Computed values

LAK on r2SCAN geometries run on amorphous In-Zn oxide (In:Zn = 1:2), O atom (bonded to 1 In and 3 Zn; 3.08 Å from the defect) at interstitial H (charge -1; as H on metal; nearest metals Zn at 1.8 Å, In at 1.9 Å, In at 2.3 Å, Zn at 2.8 Å and Zn at 3.2 Å) (remark: such values missed their lab check; a learned potential made the glass; usually not the lowest form at this charge; includes a lasting rearrangement of the glass) finished: ¹⁷O QCC (C_Q) = -1.62 MHz
DFT (r2SCAN) run on amorphous Ga-Zn oxide (Ga:Zn = 2:1), O atom (bonded to 2 Ga and 1 Zn; 3.70 Å from the defect) at interstitial H (charge -1; as a hydroxyl; nearest metals Ga at 2.2 Å, Ga at 2.2 Å, Zn at 2.4 Å, Ga at 2.9 Å and Ga at 3.1 Å) (remark: such values missed their lab check; a learned potential made the glass; metals trap two of the electrons) finished: ¹⁷O QCC (C_Q) = 5.18 MHz, electric-field-gradient (EFG) asymmetry η = 0.48
HSE06 on r2SCAN geometries run on amorphous In-Ga oxide (In:Ga = 2:1), O atom (bonded to 1 In and 2 Ga; 1.98 Å from the defect) at interstitial H (charge -1; as a hydroxyl; nearest metals Ga at 2.5 Å, In at 2.5 Å, In at 2.9 Å, In at 2.9 Å and Ga at 2.9 Å) (remark: such values missed their lab check; a learned potential made the glass; metals trap two of the electrons, and in HSE06 such forms are almost never as stable as charge +1; includes a lasting rearrangement of the glass) finished: ¹⁷O QCC (C_Q) = 3.97 MHz
HSE06 on r2SCAN geometries run on a-In–Ga–Zn–O with cation ratio In:Ga:Zn = 5:1:6, O atom (bonded to 2 In and 1 Ga; 2.99 Å from the defect) at an O vacancy with one H 3.2 Å away (charge -1; as H on metal; the missing O was bonded to 1 In, 1 Ga and 1 Zn; the metals nearest to the vacant site are In at 1.7 Å, In at 2.0 Å, In at 2.3 Å, Zn at 2.3 Å and Zn at 3.7 Å) (remark: such values missed their lab check; a learned potential made the glass; the structure isn't a minimum in HSE06; metals trap two of the electrons, and in HSE06 such forms are almost never as stable as charge +1) finished: ¹⁷O QCC (C_Q) = -4.48 MHz
LAK on r2SCAN geometries run on amorphous In-Zn mixed oxide with a molar In-to-Zn ratio of 1:1, O atom (neighbours Zn at 1.98 Å (which has 5 O), In at 2.07 Å (5 O), In at 2.20 Å (6 O); 2.72 Å from the defect) at interstitial H (charge -1; as H on metal; nearest metals Zn at 1.7 Å, Zn at 1.7 Å, Zn at 2.1 Å, In at 3.4 Å and Zn at 3.5 Å) (remark: such values missed their lab check; a learned potential made the glass; usually not the lowest form at this charge; includes a lasting rearrangement of the glass) finished: ¹⁷O QCC (C_Q) = 3.86 MHz, electric-field-gradient (EFG) asymmetry η = 0.67
DFT (r2SCAN) run on amorphous Ga-Zn mixed oxide with a molar Ga-to-Zn ratio of 5:1, O atom (bonded to 1 Ga and 2 Zn at 1.89 to 1.95 Å), non-defective cell, melt-quench realization 3 (remark: such values missed their lab check; a learned potential made the glass) finished: ¹⁷O QCC (C_Q) = 3.34 MHz, electric-field-gradient (EFG) asymmetry η = 0.73
DFT (r2SCAN) run on a-In–Ga–Zn–O with cation ratio In:Ga:Zn = 1:2:1, O atom (bonded to 3 In and 1 Zn at 2.11 to 2.20 Å), non-defective cell, melt-quench realization 8 (remark: such values missed their lab check; a learned potential made the glass) finished: ¹⁷O QCC (C_Q) = -1.92 MHz, electric-field-gradient (EFG) asymmetry η = 0.83
HSE06 on r2SCAN geometries run on amorphous In-Zn oxide (In:Zn = 1:5), O atom (bonded to 2 In and 2 Zn at 1.97 to 2.31 Å), defect-free, quenched sample 3 (remark: such values missed their lab check; a learned potential made the glass) finished: ¹⁷O QCC (C_Q) = 3.16 MHz
HSE06 on r2SCAN geometries run on amorphous Ga2O3, O atom (neighbours Ga at 1.84 Å (which has 4 O), Ga at 1.85 Å (4 O), Ga at 2.11 Å (6 O); 3.77 Å from the defect) at an O vacancy (charge +2; the missing O was bonded to 3 Ga; nearest metals Ga at 1.6 Å, Ga at 2.5 Å, Ga at 2.7 Å, Ga at 3.2 Å and Ga at 3.3 Å) (remark: such values missed their lab check; a learned potential made the glass) finished: ¹⁷O QCC (C_Q) = 5.78 MHz, electric-field-gradient (EFG) asymmetry η = 0.50
LAK on r2SCAN geometries run on a-In–Ga–Zn–O with cation ratio In:Ga:Zn = 1:4:1, O atom (bonded to 3 Ga; 2.97 Å from the defect) at an O vacancy (charge +2; the missing O was bonded to 3 Ga; nearest metals Ga at 2.3 Å, Ga at 2.3 Å, Ga at 2.9 Å, Zn at 3.0 Å and Ga at 3.0 Å) (remark: such values missed their lab check; a learned potential made the glass; includes a lasting rearrangement of the glass) finished: ¹⁷O QCC (C_Q) = 5.60 MHz
DFT (r2SCAN) run on amorphous In-Ga mixed oxide with a molar In-to-Ga ratio of 1:1, O atom (bonded to 3 In at 2.04 to 2.11 Å), non-defective cell, melt-quench realization 5 (remark: such values missed their lab check; a learned potential made the glass) finished: ¹⁷O QCC (C_Q) = 4.01 MHz, electric-field-gradient (EFG) asymmetry η = 0.12
DFT (r2SCAN) run on amorphous In-Ga-Zn oxide (In:Ga:Zn = 1:3:2), O atom (bonded to 1 In, 1 Ga and 1 Zn at 1.83 to 2.20 Å), defect-free, quenched sample 8 (remark: such values missed their lab check; a learned potential made the glass) finished: ¹⁷O QCC (C_Q) = 4.87 MHz, electric-field-gradient (EFG) asymmetry η = 0.78
DFT (r2SCAN) run on a-In–Ga–Zn–O with cation ratio In:Ga:Zn = 1:3:6, O atom (bonded to 2 Ga and 1 Zn; 3.29 Å from the defect) at an O vacancy holding one H (charge +1; as H on metal; the missing O was bonded to 2 Ga and 2 Zn; nearest metals Zn at 1.8 Å, Ga at 1.9 Å, Ga at 2.4 Å, Zn at 2.4 Å and Ga at 3.5 Å) (remark: such values missed their lab check; a learned potential made the glass) finished: ¹⁷O QCC (C_Q) = 4.67 MHz, electric-field-gradient (EFG) asymmetry η = 0.84
HSE06 on r2SCAN geometries run on amorphous Ga-Zn mixed oxide with a molar Ga-to-Zn ratio of 1:1, O atom (bonded to 2 Ga and 1 Zn; 3.52 Å from the defect) at an O vacancy (charge +2; the missing O was bonded to 4 Zn; nearest metals Zn at 2.3 Å, Zn at 2.5 Å, Zn at 2.7 Å, Zn at 2.7 Å and Ga at 3.3 Å) (remark: such values missed their lab check; a learned potential made the glass) finished: ¹⁷O QCC (C_Q) = 5.50 MHz
DFT (r2SCAN) run on amorphous In-Zn mixed oxide with a molar In-to-Zn ratio of 5:1, O atom (bonded to 4 In; 2.83 Å from the defect) at interstitial H (charge -1; as H on metal; nearest metals In at 1.9 Å, In at 2.0 Å, Zn at 2.7 Å, In at 2.9 Å and In at 3.5 Å) (remark: such values missed their lab check; a learned potential made the glass; usually not the lowest form at this charge; includes a lasting rearrangement of the glass) finished: ¹⁷O QCC (C_Q) = 3.12 MHz, electric-field-gradient (EFG) asymmetry η = 0.27
LAK on r2SCAN geometries run on amorphous In-Zn mixed oxide with a molar In-to-Zn ratio of 2:1, O atom (bonded to 3 In and 1 Zn; 2.90 Å from the defect) at an O vacancy holding one H (charge -1; as H on metal; the missing O was bonded to 3 In and 1 Zn; nearest metals In at 1.9 Å, In at 2.1 Å, In at 2.6 Å, Zn at 2.7 Å and In at 2.9 Å) (remark: such values missed their lab check; a learned potential made the glass; it may ionize in a larger cell; metals trap two of the electrons, and in HSE06 such forms are almost never as stable as charge +1; the sign means little, as η is near 1) finished: ¹⁷O QCC (C_Q) = 1.86 MHz
LAK on r2SCAN geometries run on a-In–Ga–Zn–O with cation ratio In:Ga:Zn = 2:3:1, O atom (of a hydroxyl; neighbours Ga at 1.84 Å (which has 4 O), In at 2.13 Å (6 O); H at 1.029 Å; 1.03 Å from the defect) at interstitial H (charge -1; as a hydroxyl; nearest metals Ga at 2.1 Å, Ga at 2.3 Å, In at 2.4 Å, Zn at 2.7 Å and Zn at 3.2 Å) (remark: such values missed their lab check; a learned potential made the glass; the structure isn't a minimum in HSE06; metals trap two of the electrons, and in HSE06 such forms are almost never as stable as charge +1) finished: ¹⁷O QCC (C_Q) = 6.47 MHz, electric-field-gradient (EFG) asymmetry η = 0.27
HSE06 on r2SCAN geometries run on a-In–Ga–Zn–O with cation ratio In:Ga:Zn = 3:2:1, O atom (bonded to 4 In; 3.22 Å from the defect) at an O vacancy holding one H (charge -1; as H on metal; the missing O was bonded to 2 In, 1 Ga and 1 Zn; nearest metals Ga at 2.1 Å, In at 2.1 Å, Zn at 2.5 Å, In at 2.5 Å and In at 3.6 Å) (remark: such values missed their lab check; a learned potential made the glass; metals trap two of the electrons, and in HSE06 such forms are almost never as stable as charge +1; includes a lasting rearrangement of the glass) finished: ¹⁷O QCC (C_Q) = 2.43 MHz
HSE06 on r2SCAN geometries run on amorphous In2O3, O atom (bonded to 3 In; 2.05 Å from the defect) at interstitial H (charge +1; as a hydroxyl; nearest metals In at 2.6 Å, In at 2.7 Å, In at 3.1 Å, In at 3.3 Å and In at 3.4 Å) (remark: such values missed their lab check; a learned potential made the glass; includes a lasting rearrangement of the glass) finished: ¹⁷O QCC (C_Q) = 4.30 MHz
LAK on r2SCAN geometries run on a-In–Ga–Zn–O with cation ratio In:Ga:Zn = 1:1:2, O atom (bonded to 2 In, 1 Ga and 1 Zn; 2.46 Å from the defect) at an O vacancy (charge 0; the missing O was bonded to 1 In, 1 Ga and 2 Zn; nearest metals Zn at 1.8 Å, In at 1.9 Å, Zn at 1.9 Å, Ga at 2.5 Å and Zn at 3.4 Å) (remark: such values missed their lab check; a learned potential made the glass; the sign means little, as η is near 1) finished: ¹⁷O QCC (C_Q) = 3.08 MHz
DFT (r2SCAN) run on amorphous Ga-Zn mixed oxide with a molar Ga-to-Zn ratio of 1:5, O atom (bonded to 1 Ga and 3 Zn at 1.92 to 2.26 Å), non-defective cell, melt-quench realization 6 (remark: such values missed their lab check; a learned potential made the glass) finished: ¹⁷O QCC (C_Q) = 5.68 MHz, electric-field-gradient (EFG) asymmetry η = 0.37
DFT (r2SCAN) run on amorphous In-Ga oxide (In:Ga = 1:5), O atom (bonded to 1 In and 2 Ga; 3.76 Å from the defect) at an O vacancy (charge +2; the missing O was bonded to 3 Ga; nearest metals Ga at 2.1 Å, Ga at 2.3 Å, Ga at 2.7 Å, Ga at 2.7 Å and Ga at 3.8 Å) (remark: such values missed their lab check; a learned potential made the glass; the sign means little, as η is near 1) finished: ¹⁷O QCC (C_Q) = 3.47 MHz, electric-field-gradient (EFG) asymmetry η = 0.95
HSE06 on r2SCAN geometries run on amorphous In-Ga mixed oxide with a molar In-to-Ga ratio of 3:1, O atom (bonded to 4 In at 2.08 to 2.23 Å), non-defective cell, melt-quench realization 5 (remark: such values missed their lab check; a learned potential made the glass; the sign means little, as η is near 1) finished: ¹⁷O QCC (C_Q) = -0.74 MHz
HSE06 on r2SCAN geometries run on amorphous In-Ga mixed oxide with a molar In-to-Ga ratio of 1:2, O atom (bonded to 3 Ga; 2.63 Å from the defect) at an O vacancy holding one H (charge -1; as H on metal; the missing O was bonded to 2 In and 2 Ga; nearest metals In at 1.8 Å, Ga at 2.0 Å, In at 2.1 Å, Ga at 2.5 Å and Ga at 3.7 Å) (remark: such values missed their lab check; a learned potential made the glass; metals trap two of the electrons, and in HSE06 such forms are almost never as stable as charge +1) finished: ¹⁷O QCC (C_Q) = 6.45 MHz